DFT results

When Si replacing Sb (next to 3 Al and 1 Ga) in AlAsGa2Sb2 (space group #156) (1 in 8) is calculated with PBE+D3(BJ), the computed energy gap between occupied and unoccupied states is 0.000 eV. We ran DFT-r2SCAN on Cl replacing Te (next to 3 Ge and 3 Sb) in a sheet of GeSb2SeTe3 (1 in 12) (remark: doubtful: the moment doesn't fit the electron count, so bands are partly filled on this k-mesh) and found that its computed energy gap between occupied and unoccupied states is 0.000 eV. We ran DFT-PBE on Al substituting for Pb (site 1 of 3) in Pb5SeTe4 (space group R-3m) (20% Al) and found that its computed energy gap between occupied and unoccupied states is 0.000 eV. We ran DFT-PBEsol on In substituting for Si (next to 3 C) in GeSi5C5Sn (space group Cm) (1 in 15) and found that its computed energy gap between occupied and unoccupied states is 0.000 eV. When a neutral N vacancy (next to 4 In and 2 Y) in In2N6ScY3 (space group #47) (24-atom cell) is calculated with DFT-PBEsol, the computed energy gap between occupied and unoccupied states is 0.000 eV. We ran DFT-PBEsol on Al replacing Si in ordered Sn0.25Ge0.625Si0.125 (space group #82) (1 in 4) and found that its computed energy gap between occupied and unoccupied states is 0.000 eV. We ran DFT-PBEsol on a neutral native As interstitial in ordered GaP0.5As0.5 (space group #160) (32-atom cell) and found that its computed energy gap between occupied and unoccupied states is 0.000 eV. When Bi replacing Si (site 2 of 5) in Ge6Si5Sn (space group #156) (1 in 20) is calculated with DFT-PBEsol, the computed energy gap between occupied and unoccupied states is 0.000 eV. When a neutral Cd vacancy (next to 4 Te) in ordered Cd0.5Hg0.5Se0.25Te0.75 (space group #160) (32-atom cell) is calculated with DFT-r2SCAN, the computed energy gap between occupied and unoccupied states is 0.000 eV. When P replacing S (next to 3 Pt) in PtS2Se2Sn (space group #156) (1 in 8) is calculated with DFT (LDA), the computed energy gap between occupied and unoccupied states is 0.000 eV. We ran DFT-PBEsol on ordered Cd0.5Zn0.5Se0.5Te0.5 (space group #156) and found that its computed energy gap between occupied and unoccupied states is 0.186 eV. When Br replacing S (site 1 of 2) in ordered CuInS1.5Se0.5 (space group #5) (1 in 12) is calculated with DFT-PBEsol, the computed energy gap between occupied and unoccupied states is 0.000 eV. When neutral Li in an interstitial position in In2P2Sr (space group #194) (30-atom cell) is calculated with DFT (LDA), the computed energy gap between occupied and unoccupied states is 0.000 eV. When a neutral Si vacancy in naquite (FeSi) (32-atom cell) is calculated with DFT-PBEsol (remark: doubtful: the moment doesn't fit the electron count, so bands are partly filled on this k-mesh), the computed energy gap between occupied and unoccupied states is 0.000 eV. We ran rev-vdW-DF2 on Cl replacing S in ordered HfSiSe0.5S0.5 (space group #99) (1 in 4) and found that its computed energy gap between occupied and unoccupied states is 0.000 eV. We ran DFT-PBEsol on a neutral Sn vacancy in GeSi4Sn (space group #2) (36-atom cell) and found that its computed energy gap between occupied and unoccupied states is 0.000 eV.